DFT results

When an extra Ti atom in amorphous WSi2 (relaxed from the largest voids, mean over sites) is calculated with DFT-r2SCAN (remark: not checked against measurements; a learned potential made the glass), the solution energy (against bulk Ti) is -1.22 eV.

We ran rev-vdW-DF2 on r2SCAN+rVV10 geometries on one Ca atom on free-standing monolayer 1H-MoS2 with two neighbouring S vacancies in the upper face (remark: not checked against measurements) and found that its barrier to pass through the sheet from where it lands (from above) is 5.99 eV and its barrier to pass through the sheet from where it lands (from below) is 5.24 eV.

We ran ωB97M-V/SMD//B3LYP-D4 on the Si–Si bond-breaking reaction in H2O solution between the OH⁻ anion and an edge SiH(OH)-Si unit of the H-saturated Si10 cage representing a silicon (100) facet (explicit solvation by 3 further H2O, 1 mol dm⁻³ etchant, by an associative mechanism) (remark: this method missed its lab check) and found that its Gibbs energy barrier at 25 °C (largest rise from the reactants or any minimum reached first) is 57.0 kJ/mol, its log10 of the Eyring rate per bond in s⁻¹ (25 °C, 1 mol/L of etchant) is 2.8 and its log10 of the second-order Eyring rate constant per bond in L mol⁻¹ s⁻¹ (25 °C, dilute limit) is 6.4.

We ran self-consistent HSE06 on r2SCAN+rVV10 geometries on a shorted capacitor of wurtzite Al0.67Sc0.33N (0001) between Ta-ended TaN(111) electrodes (8 cation planes thick, ordered alloy with zigzag chains of the rarer cation, rock-salt TaN strained to fit the film, abrupt single-domain model) (remark: not checked against measurements; the electrode is strained by up to 5.4%; a band edge is near the Fermi level in r2SCAN+rVV10, so carriers may spill into the film; a hybrid is unreliable in the metal) and found that its out-of-plane electric field in the film (negative if it opposes the polarization) is -5.2 MV/cm.